Calculations on the (110) surface of rock-salt RbH (Fm-3m) (16.8 Å film) with PBE+D4 yield an E_vac − E_CBM of 0.75 eV. With DFT (PBEsol), we obtain for TiNi₅BSi₂ (#38) a ΔEf of -0.51 eV atom⁻¹. Calculations on HfScZr₂Cu₄Si₈ (#107) with PET-MAD-S 1.6 (machine-learned potential) yield a modulus of rigidity (Hill average) of 84.70 GPa, a VRH-averaged elastic modulus E of 205.8 GPa, a Γ-point frequency of the computational cell's topmost phonon branch of 383.8 cm^-1 and a mixing enthalpy with respect to P4mm HfZrCu₂Si₄ and P4mm ScZrCu₂Si₄ of 1.848 meV atom⁻¹. With DFT (PBE), we obtain for Bi substituting for Os in LiOsO3 (R-3c) (1 in 8) a lattice parameter a of 5.167 angstrom, a c-axis length of 13.54 angstrom, a mean dopant-site bond length (CN = 6) of 2.227 angstrom and a relative variation of the volume per atom of 3.126 %.